Simulation summary

HSE predicts that a neutral missing Si atom (site 1 of 5) in ordered Si0.5Ge0.3Sn0.2 in Imm2 (vs. pure elements, 30 atoms/cell) (remark: doubtful: it includes the strain energy of another functional's geometry) has an E_f of 2.24 eV.